* Ag1 Al16 O40 Ti7 in Fmm2: DFT-r2SCAN G-modulus 101 GPa, Young's modulus E 259 GPa
* Fe1 O1 in C2/c: r2SCAN+U G-modulus 62 GPa, Young's modulus E 166 GPa; vs lab value: Fe1 O1 (cubic, Fm-3m): shear modulus 46.8 GPa (single crystal, isotropic average from single-crystal constants, nonstoichiometric wüstite, zero-pressure value of linear fit, GHz ultrasonic interferometry)
* Be1 S4 Zn3 in I$\bar{4}$2m: r2SCAN+rVV10 G-modulus 42 GPa, Young's modulus E 108 GPa
* Pd2 Sr1 Zn2 in I4/mmm: DFT-r2SCAN G-modulus 22 GPa, Young's modulus E 61 GPa
* FeNi8 in I4/mmm: DFT-r2SCAN G-modulus 108 GPa, Young's modulus E 279 GPa
* La5Si4 in P41212: DFT-r2SCAN G-modulus 29 GPa, Young's modulus E 75 GPa
* Ge16 S48 Si15 Zr1 in P1: r2SCAN+rVV10 G-modulus 12 GPa, Young's modulus E 30 GPa
* Ba2 Sb3 Sn1 in Pm: r2SCAN+rVV10 G-modulus 17 GPa, Young's modulus E 43 GPa